r2SCAN meta-GGA run on HfZrO4 (Cmmm), Pt incorporated on the Hf sublattice (remark: the spin is unsure) finished: μ_Pt in the PAW sphere at defect charge state q = +2 = 0.66 μ_B, μ_Pt in the PAW sphere at defect charge state q = +1 = 0.39 μ_B, μ_Pt in the PAW sphere at defect charge state q = -1 = 0.63 μ_B